DFT results

low-cristobalite SiO₂(101) (single-silanol coverage: 4.9 nm⁻²), band of the bend of OH bonded to Hf (mixed with the bend of OH bonded to Hf and Si; Hf-O stretch of OH bonded to Hf; the lower in wavenumber of 2 such; one mode per cell) at the reacting site after the step Hf-O-H* + SiMe3(NMe2) → Hf-O-SiMe3* + HNMe2 (earlier: HfCl4 binds at O-H and loses Cl as HCl, then H2O replaces the grafted group's Cl with OH, releasing HCl (three times)), 1.6 nm² surface cell by PBEsol (remark: such values missed their lab check in r2SCAN+rVV10; another conformer than in r2SCAN+rVV10; the product may have lower forms; less sure, as it couples to atoms that were held) => ω_harm 546 1/cm